First-principles data

crystal, symmetry, system, method, remark, result
Rb2Sb2Se3S, P1, "F on Se's site, site 1a at 0.8 0.63 0.46", r²SCAN+rVV10 with HSE06 band edges, -, transition level above valence band (+1/-1) 1.38 eV; transition level below conduction band (+1/-1) 0.77 eV
Cl6PtRb2, "Fm-3m, #225", interstitial H atom, DFT-HSE06, -, transition level above valence band (+1/0) 1.86 eV; transition level below conduction band (+1/0) 1.29 eV; transition level above valence band (0/-1) 2.56 eV; transition level below conduction band (0/-1) 0.60 eV
AgAlMg2Te4, "I-42m, #121", antisite Mg on the Al sublattice, r²SCAN+rVV10 with HSE06 band edges, -, transition level above valence band (0/-1) 0.17 eV; transition level below conduction band (0/-1) 2.51 eV
monoclinic HfO2, P21/c, Ti on Hf's site next to interstitial N, DFT-r2SCAN, Ti_Hf–N_i(-3) can rearrange into a lower defect; a lower state of Ti_Hf–N_i(-4) may be missing; Ti_Hf–N_i can rearrange into a lower defect, transition level above valence band (-3/-4) 4.18 eV
AlGePSr2, "P21/m, #11", "Sr vacancy, 2e site (0.18, 0.25, 0.4)", DFT-HSE06, -, transition level above valence band (0/-2) 0.28 eV; transition level below conduction band (0/-2) 0.41 eV
zinc-blende GeSi, -, In substitutional on Si, r²SCAN with HSE06 band edges, -, transition level above valence band (0/-1) 0.15 eV; transition level below conduction band (0/-1) 0.94 eV
α-quartz GeO2, "P3121, #152", complex formed by an O vacancy and an interstitial H atom, DFT-HSE06, v_O–H_i(+3) may not be converged, transition level above valence band (+3/+1) 1.99 eV; transition level below conduction band (+3/+1) 3.48 eV
Cd3Se4Zn, "P-43m, #215", Cd interstitial, r²SCAN+rVV10 with HSE06 band edges, further charges may be stable, transition level above valence band (+2/0) 1.60 eV; transition level below conduction band (+2/0) 0.10 eV
F12Sb2Sr, "P-1, #2", interstitial H atom, DD-RSH-CAM, further charges may be stable, transition level above valence band (+1/-1) 8.36 eV; transition level below conduction band (+1/-1) 3.19 eV
Ag2CaSe4Si, "I222, #23", interstitial H atom, r²SCAN+rVV10 with HSE06 band edges, -, transition level above valence band (0/-1) 0.02 eV; transition level below conduction band (0/-1) 0.78 eV
wolframite-type ScNbO4, P2/c, Sc vacancy, DFT-HSE06, further charges may be stable, transition level above valence band (+2/+1) 1.56 eV; transition level below conduction band (+2/+1) 3.65 eV; transition level above valence band (+1/-3) 1.69 eV; transition level below conduction band (+1/-3) 3.52 eV
O11Ta2W2, "R-3m, #166", "O vacancy, 18h site at (0.16, 0.84, 0.08)", r²SCAN+rVV10 with HSE06 band edges, further charges may be stable, transition level above valence band (+2/0) 3.23 eV; transition level below conduction band (+2/0) 1.08 eV
Ag2Ga2SeS3, C2, "S vacancy, site 4c at 0.25 0.23 0.29", r²SCAN with HSE06 band edges, -, transition level above valence band (+2/0) 0.62 eV; transition level below conduction band (+2/0) 1.41 eV; transition level above valence band (0/-1) 1.64 eV; transition level below conduction band (0/-1) 0.39 eV
AsAuO4, "C2/c, #15", "C substitutional on O, 8f lattice site located at 0.02, 0.23, 0.07", DFT-HSE06, -, transition level above valence band (+2/0) 0.83 eV; transition level below conduction band (+2/0) 2.89 eV
BaCu2F2Se2Sr, "P4mm, #99", Mg substitutional on Cu, r²SCAN with HSE06 band edges, further charges may be stable, transition level above valence band (+1/-1) 2.30 eV; transition level below conduction band (+1/-1) 0.23 eV
GeSiS4, I-4, S vacancy, DD-RSH-CAM, -, transition level above valence band (+2/0) 1.48 eV; transition level below conduction band (+2/0) 2.86 eV; transition level above valence band (0/-1) 3.29 eV; transition level below conduction band (0/-1) 1.05 eV; transition level above valence band (-1/-2) 3.60 eV; transition level below conduction band (-1/-2) 0.74 eV